DFT results

formula, space group, case, method, remark, result
monoclinic HfO2, P21/c, "Sn on Hf's site next to a vacancy of O, on the O site with 3 Hf neighbours at a mean 2.08 Å, net spin 1 μB at charge -1 and 0 μB at charge -2", HSE, -, mass-weighted displacement ΔQ between the charge states (-1/-2) 2.14 amu^½ Å; largest displacement of an atom between the charge states (-1/-2) 0.14 Å
free-standing GaS monolayer with an Al adatom, -, -, rev-vdW-DF2, such values missed their lab check, transition level above valence band (0/-1) 2.06 eV; transition level below conduction band (0/-1) 0.37 eV; transition level relative to the vacuum level (0/-1) -4.38 eV
gas-phase dissociation MoO2Cl2(NHMe2) → MoOCl2(NHMe2) + O, -, -, PBE0-D3(BJ)//ωB97X-D3(BJ), not checked against measurements; a ground state's spin is unsure, bond dissociation energy at 0 K 5.40 eV
reaction COH* → OH* + C* on Si-terminated hexagonal MoSi2(10-11), -, -, RPBE//rev-vdW-DF2, not checked against measurements, reaction energy (each species adsorbed separately) -1.23 eV
the reaction CNH* → CN* + H* on Si-terminated NiSi2(111), -, -, RPBE//rev-vdW-DF2, -, activation barrier from the adsorbed reactant 0.49 eV
TiF2Cl⁻(g) → TiFCl(g) + F⁻(g), -, -, ωB97M-V//ωB97X-D3(BJ), not checked against measurements; a ground state's spin is unsure, dissociation energy at 0 K 4.29 eV
isolated Ne⁰–Ca⁰ atom pair, -, most stable electronic state found, scalar-relativistic r2SCAN, -, highest occupied orbital energy (0.125 Å apart) -4.29 eV; highest occupied orbital energy (0.15 Å apart) -4.58 eV; highest occupied orbital energy (0.2 Å apart) -4.86 eV; highest occupied orbital energy (0.25 Å apart) -4.96 eV; highest occupied orbital energy (0.3 Å apart) -4.39 eV; highest occupied orbital energy (0.35 Å apart) -2.72 eV
the bcc Mo(110) / 4 atomic planes of hcp Re(0001) / bcc Mo(110) junction, -, "listed from the bottom up, matched at 14:15:14 surface cells, strained by up to 0.9%, each crystal's close-packed rows turned from the last one's by 11° then 11°", RPBE, the same calculation in r2SCAN missed its lab check; an idealized interface, work of adhesion (between the Re and the upper Mo) 4.13 J/m²
hydrolytic cleavage of Ge–H by liquid water in the Ge(SiH3)F2–H cluster representing SiGe, -, "3 additional explicit water molecules, pure water, direct pathway without an adduct, not the lowest path found", ωB97M-V/SMD//B3LYP-D4, this method missed its lab check; ωB97M-V's barriers for Ge and SiGe are far above those from measured etch rates, Gibbs energy barrier at 25 °C (largest rise from the reactants or any minimum reached first) 124.8 kJ/mol
Si, -, "Fe_i-Al_Si pair, charge 0, spin 3/2, about Cs symmetry, nucleus: Si with 4 Si at 2.36 to 2.42 Å and 1 Fe at 2.72 Å, 2.72 Å from the atom with the most spin, mean of 2 alike", PBEsol on HSE06 geometries, -, net spin on the atom (in its Voronoi cell) 0.016 electrons
RhCl(NH2)⁻(g) → Rh(NH2)(g) + Cl⁻(g), -, -, ωB97M-V//ωB97X-D3(BJ), not checked against measurements, dissociation energy at 0 K 2.19 eV
amorphous InGaZnO4, -, "Zn atom (neighbours O at 1.98, 2.00 and 2.01 Å; H at 1.65 Å; nearest metal Zn at 2.66 Å; 1.65 Å from the defect) at an O vacancy holding one H (charge +1; as H on metal; the missing O was bonded to 1 Ga and 3 Zn; nearest metals Zn at 1.8 Å, Zn at 1.9 Å, Zn at 2.6 Å, Ga at 3.0 Å and In at 3.4 Å)", r²SCAN, such values missed their lab check; a learned potential made the glass, quadrupole coupling C_Q of ⁶⁷Zn -13.7 MHz; field-gradient asymmetry η 0.39
bare Cu(111), -, "reaction Ru(tmm)(CO)3 → Ru(CO)3* + tmm* (Ru(tmm)(CO)3 = tricarbonyl(trimethylenemethane)ruthenium) at a full inhibitor layer of aniline (bound by aniline → C6H6N* + ½ H2; 5.4 per nm²), less one molecule per cell,, 1.48 nm² cell, gas at 10 Pa", transition-state theory on r2SCAN+rVV10, "not checked against measurements; the product can fall back, so it assumes a further step that takes 1 s; the top may be a constrained point on the way into the layer; with estimated vibrations", "log10 of the net rate per site in s⁻¹, ignoring competing reactions (150 °C) -28.6; log10 of the net rate per site in s⁻¹, ignoring competing reactions (250 °C) -25.6; log10 of the net rate per site in s⁻¹, ignoring competing reactions (350 °C) -23.6"
pristine Rh(111), -, "O atom (bonded to 3 Rh of the surface) of reacted H2O2 (split into O (on Rh) and H2O (on Rh)), adsorbate coverage of 1.01 per nm²", PBEsol ΔSCF on r2SCAN+rVV10 geometries, other products may be lower, "core-level O 1s binding energy (from the Fermi level, calibrated to one measured line) 530.37 eV"
cassiterite (O2Sn), -, "N_O defect, charge 0, spin 1/2, about C2v symmetry, nucleus: Sn with 5 O at 2.05 to 2.08 Å and 1 N at 2.11 Å, 2.11 Å from the atom with the most spin, mean of 2 alike", r2SCAN on HSE06 geometries, the isotropic part lacks core polarization, isotropic ¹¹⁹Sn hyperfine coupling a 370 MHz; axial ¹¹⁹Sn hyperfine coupling b (A∥ = a + 2b) 10.8 MHz
Ru(CH2CHCHCH2)(CO)3* → Ru(CO)3* + CH2CHCHCH2* on Ru(0001), -, -, rev-vdW-DF2, this method missed its lab check, activation barrier from the adsorbed reactant 0.32 eV; energy of the transition state relative to the gas-phase reactant -3.91 eV